Simulation summary

r2SCAN+rVV10 gives the ligand transfer F* + AlCl2(CH3) → Cl* + AlFCl(CH3), which hands Cl to a top Hf atom (originally bonded to 6 F) on HfF₄ surface with (100) orientation (1.52 nm² cell) a bond length of the newly formed Cl–Hf bond in the product state of 2.30 Å.